DFT results

clean W(110) surface, H2 adsorbed on a full inhibitor layer of acetylacetone (enol) (bound by Hacac → C5H7O2* + ½ H2; 2.7 per nm²), 1.48 nm² supercell, gas pressure 10 Pa
functional: transition-state theory on optB88-vdW//r2SCAN+rVV10
remark: r2SCAN+rVV10 missed its lab check on layers' densities and losses
log10 of the equilibrium fractional coverage of the molecular (non-dissociated) precursor state at 250 °C, ignoring its reactions: -7.3

amorphous SiO2 with 4.1×10¹⁴ OH/cm², HfCl4 adsorbed on a full inhibitor layer of butylphosphonic acid (bound by BuPO3H2 + OH* → PC4H10O3* + H2O; 3.4 per nm²), 1.45 nm² supercell, gas pressure 10 Pa
functional: transition-state theory on rev-vdW-DF2//r2SCAN+rVV10
remark: not checked against measurements; one patch of a glass that a learned potential made; the slab has a lower form; with estimated vibrations
log10 of the equilibrium fractional coverage of the molecular (non-dissociated) precursor state at 250 °C, ignoring its reactions: 0.0

amorphous Si3N4 with 4.3 NH2 and 4.3 NH per nm², Mo(CO)6 adsorbed on a full inhibitor layer of acetic acid (bound by AcOH + NH2* → C2H3O2* + NH3; 4.3 per nm²), less one molecule per cell,, 1.16 nm² cell, gas at 10 Pa
functional: transition-state theory on HSE06-D3(BJ)//r2SCAN+rVV10
remark: not checked against measurements; one patch of a glass that a learned potential made; the slab has a lower form; with estimated vibrations
log10 of the equilibrium fractional coverage of the molecular (non-dissociated) precursor state at 250 °C, ignoring its reactions: -7.1